Computed values

1. HfF₄(100) with a single HfF₄ unit added, reaction HfI3* + F* + HI(g) → HfI4* + HF(g) at the added Hf atom (originally bonded to 6 F), periodic surface cell, 1.52 nm² in area: HSE06-D3(BJ)//r2SCAN+rVV10 (remark: not checked against measurements) energy change on ligand uptake 0.45 eV
2. clean surface of amorphous Al₂O₃, reaction AlCl3* + pyridine(g) → AlCl3(py)* (py = pyridine) at a top Al atom (originally bonded to 3 O), periodic surface cell, 1.11 nm² in area: r2SCAN+rVV10 (remark: not checked against measurements; a state may be metastable; one patch of a glass that a learned potential made) energy change on ligand uptake -1.14 eV
3. sixfold-coordinated site on the α-AlF₃ (01-12) surface, reaction Al* + F* + Hacac(g) → Al(acac)* + HF(g) at a top Al atom (originally bonded to 6 F), periodic surface cell, 1.92 nm² in area: rev-vdW-DF2//r2SCAN+rVV10 (remark: not checked against measurements) energy change on ligand uptake -1.05 eV
4. chlorinated monoclinic HfO2(-111), with 9.2 Cl per nm², reaction Hf* + CNCH3(g) → Hf(CNCH3)* at a top Hf atom (originally bonded to 4 O and 3 Cl), 1.31 nm² cell: HSE06-D3(BJ)//r2SCAN+rVV10 (remark: not checked against measurements; includes the strain of a crowded layer; may include a rearrangement of the surface) energy change on ligand uptake -1.32 eV
5. LaCl3(10-10), reaction La(HCOO)* + Cl* + HCOOH(g) → La(HCOO)2* + HCl(g) at a top La atom (originally bonded to 8 Cl), 1.96 nm² cell: ωB97M-V//r2SCAN+rVV10 (remark: not checked against measurements) energy change on ligand uptake -0.11 eV
6. MgF₂(110) slab, reaction Mg(C2H5)* + F* + Zn(C2H5)2(g) → Mg(C2H5)2* + ZnF(C2H5)(g) at a top Mg atom (originally bonded to 5 F), periodic surface cell, 1.58 nm² in area: RPBE//r2SCAN+rVV10 (remark: not checked against measurements) energy change on ligand uptake 2.90 eV
7. surface-fluorinated monoclinic HfO₂(-111) (F coverage: 18.3 atoms/nm²), reaction HfH3* + F* + SiH4(g) → HfH4* + SiH3F(g) at a top Hf atom (originally bonded to 6 F; already out on the surface, 6.3 Å from its lattice site), 1.31 nm² supercell with the surface rebuilt: ωB97M-V//r2SCAN+rVV10 (remark: not checked against measurements; includes a rearrangement of the surface; the last uptake includes an O atom's return to its site; the surface has many rebuilt forms, and lower ones may exist; the surface is metastable, as it has a lower form) energy change on ligand uptake 0.86 eV
8. HfF₄(-111) slab, reaction Hf* + F* + HCl(g) → HfCl* + HF(g) at a top Hf atom (originally bonded to 6 F), periodic surface cell, 1.78 nm² in area: ωB97M-V//r2SCAN+rVV10 (remark: not checked against measurements) energy change on ligand uptake 0.21 eV
9. fivefold-coordinated site on GaF₃(01-12), reaction Ga* + F* + Hdmae(g) → Ga(dmae)* + HF(g) (dmae = 2-dimethylaminoethoxide) at a top Ga atom (originally bonded to 5 F), periodic surface cell, 2.01 nm² in area: rev-vdW-DF2//r2SCAN+rVV10 (remark: not checked against measurements) energy change on ligand uptake -1.33 eV
10. fluorinated rutile SnO₂(110) slab with 9.3 surface F per nm², reaction Sn* + PMe3(g) → Sn(PMe3)* at a top Sn atom (originally bonded to 5 O and 1 F), periodic surface cell, 1.29 nm² in area: r2SCAN+rVV10 (remark: not checked against measurements; a state may be metastable; sensitive to the slab's thickness) energy change on ligand uptake -0.56 eV
11. NiF₂(110) slab, reaction Ni* + F* + H(Me2amd)(g) → Ni(Me2amd)* + HF(g) (Me2amd = N,N'-dimethylacetamidinate) at a top Ni atom (originally bonded to 5 F), periodic surface cell, 1.20 nm² in area: r2SCAN+rVV10 (remark: not checked against measurements) energy change on ligand uptake -0.93 eV
12. bare (010) face of beta-phase Ga₂O₃, reaction Ga* + Hacnac(g) → Ga(acnac)* + H* (on O) (acnac = 4-iminopent-2-en-2-olate) at a top Ga atom (originally bonded to 3 O), periodic surface cell, 1.37 nm² in area: RPBE//r2SCAN+rVV10 (remark: not checked against measurements; the surface is metastable, as it has a lower form) energy change on ligand uptake -2.35 eV